1. bare (-111) surface of monoclinic ZrO2, Br atom (bonded to O and Zr of the surface) of reacted Br2 (split into Br (on Zr) and Br (on O and Zr)), at a coverage of 0.75/nm²: r²SCAN+rVV10 (remark: other products may be lower) r(Br_ads–O_surf) 1.85 Å, r(Br_ads–Zr_surf) 3.03 Å, height above the topmost non-hydrogen atom of the adsorbate-free surface 1.1 Å